DFT results

When neutral Ta<sub>Mo</sub> in tetragonal TaMo<sub>2</sub> in I4/mmm, tetragonal (27 atoms/cell) is calculated with r2SCAN, the mean outward shift of the defect site's first shell of neighbours is 0.023 Å and the largest shift of a host atom is 0.024 Å.

When neutral V<sub>Ba</sub> (6-fold site) in rhombohedral Ba<sub>4</sub>NiO<sub>6</sub> in R-3c, rhombohedral (44 atoms/cell) is calculated with r2SCAN, the mean outward shift of the defect site's first shell of neighbours is 0.029 Å and the largest shift of a host atom is 0.147 Å.

We ran PBEsol on a neutral thulium vacancy (VTm) in cubic TmNi4In in F-43m (calculated in a cell of 24 atoms) and found that its mean outward shift of the defect site's first shell of neighbours is -0.074 Å and its largest shift of a host atom is 0.406 Å.

When neutral V<sub>In</sub> (next to 2 P and 2 Sb) in orthorhombic In<sub>6</sub>NPSb<sub>4</sub> in Pmm2, orthorhombic (24 atoms/cell) is calculated with r2SCAN, the mean outward shift of the defect site's first shell of neighbours is -0.278 Å and the largest shift of a host atom is 0.358 Å.